Computed values

Formula & Symmetry & System & Method & Result \\
\hline
Al$_{2}$ZnSe$_{2}$S$_{2}$ & C2 & - & r2SCAN & avg. on-site spring constant k of Zn 99 N/m; avg. on-site spring constant k of Al 192 N/m; avg. on-site spring constant k of Se 146 N/m; avg. on-site spring constant k of S 152 N/m \\
Sn$_{2}$Mn$_{3}$ & Pnma & - & PBEsol & electronic mean free path λ at T = 300 K weighted by contribution to the current 2.9 nm; spin polarisation of the current towards the majority spin 62 % \\
Bi$_{2}$Ba$_{4}$O & I4mm & - & r2SCAN+rVV10 & avg. on-site spring constant k of Ba 56 N/m; avg. on-site spring constant k of Bi 53 N/m; avg. on-site spring constant k of O 61 N/m \\
CuLuO$_{2}$ & R-3m & electron carriers & r2SCAN + SOC & Seebeck coefficient (1e+18 cm⁻³ doping, 600 K) -565 μV/K; Seebeck coefficient (1e+19 cm⁻³ doping, 600 K) -370 μV/K; Seebeck coefficient (1e+20 cm⁻³ doping, 600 K) -196 μV/K; Seebeck coefficient (1e+21 cm⁻³ doping, 600 K) -104 μV/K \\
BaGaAlO4 & C2 & - & r2SCAN & elastic modulus c$_{11}$ 123 GPa; elastic modulus c$_{12}$ 64.0 GPa; elastic modulus c$_{13}$ 49.8 GPa; elastic modulus c$_{22}$ 118 GPa; elastic modulus c$_{23}$ 50.1 GPa; elastic modulus c$_{33}$ 138 GPa \\
CuAg$_{5}$F$_{8}$ & I-4 & - & r2SCAN and HSE06 & maximum thickness-shear electromechanical coupling coefficient k² 2.2 %; maximum clamped-film piezoelectric constant e$_{31}$,f 0.53 C/m²; maximum harvesting FOM (e$_{31}$,f)²/(ε_0ε_r) 1.2 GPa \\
Na4MgGe2Se6 & C2 & - & r2SCAN & max. EO coefficient r$_{ij}$ 1.53 pm/V; maximum n³r 19.4 pm/V; largest n³r divided by the dielectric constant along the field 1.73 pm/V \\
CoLaN$_{3}$ & P-1 & - & r2SCAN & c$_{v}$ at 298 K 0.391 J/g·K \\